r2SCAN+rVV10 run on SrSn (010) [Cmcm]/Cu (110) [Fm-3m], lattice match 2 finished: interface separation energy = 1.53 J/m2, shortest interatomic distance across the interface = 2.79 Å, Φ(SrSn) − Φ(Cu) = -2.49 eV
r2SCAN+rVV10 run on PdCu3 (111) [Pm-3m]/BeO (10-10) [P63mc] (remark: this method failed a lab check: work of separation) finished: interface separation energy = 1.20 J/m2
r2SCAN+rVV10 run on GaSe (0001) [P63/mmc]/Sb2Te3 (0001) [R-3m] finished: interface separation energy = 0.222 J/m2, shortest interatomic distance across the interface = 3.72 Å, interface dipole (ID) = -0.0472 eV
r2SCAN+rVV10 run on P-3m1 Ta2C(0001) on Pnma Ru4Si3(001) finished: interface separation energy = 5.21 J/m2, shortest interatomic distance across the interface = 2.56 Å, Φ(Ta2C) − Φ(Ru4Si3) = 0.503 eV
r2SCAN+rVV10 run on ScTaO4 (110) [P2/c]/AlInAs2 (100) [P-4m2] [zincblende (110)], lattice match 2 finished: interface separation energy = 0.806 J/m2, shortest interatomic distance across the interface = 1.76 Å, interface dipole (ID) = -0.984 eV
r2SCAN+rVV10 run on In (101) [I4/mmm]/Zr5Al3C (10-10) [P63/mcm] finished: interface separation energy = 2.16 J/m2, shortest interatomic distance across the interface = 2.80 Å, Φ(In) − Φ(Zr5Al3C) = -0.712 eV
r2SCAN+rVV10 run on W (110) [Im-3m]/K2PdCl6 (111) [Fm-3m] (remark: this method failed a lab check: work of separation) finished: interface separation energy = 1.85 J/m2
r2SCAN+rVV10 run on SmRh (110) [Pm-3m]/Te2O5 (001) [P21] (remark: this method failed a lab check: work of separation) finished: interface separation energy = 3.65 J/m2
r2SCAN+rVV10 run on CaZnF4 (101) [I41/a]/CuInS2 (101) [I-42d] finished: interface separation energy = 1.14 J/m2, shortest interatomic distance across the interface = 2.11 Å, interface dipole (ID) = 0.191 eV
r2SCAN+rVV10 run on Au (111) [Fm-3m]/AlP (111)B [F-43m], lattice match 2 (remark: this method failed a lab check: work of separation) finished: interface separation energy = 1.75 J/m2
r2SCAN+rVV10 run on Pt2Si (112) [I4/mmm]/WS2 (0001) [P63/mmc] (remark: this method failed a lab check: work of separation) finished: interface separation energy = 0.562 J/m2
r2SCAN+rVV10 run on Nb2GaC (10-10) [P63/mmc]/PtO2 (010) [Pnnm] (remark: this method failed a lab check: work of separation) finished: interface separation energy = 4.18 J/m2